| compound | space group | method | unscreened plasma energy of free electrons [eV] | least unscreened plasma energy over polarisations [eV] | lowest plasmon [eV] | plasmonic quality −ε1/ε2 at 633 nm | sunlight absorbed by an opaque piece [%] | daylight through a 10 nm film [%] |
|---|---|---|---|---|---|---|---|---|
| AlMg₂Rh₄Sn | P4/mmm, #123 | r²SCAN | 4.65 | 4.58 | 18.28 | 0.04 | 45 | 26 |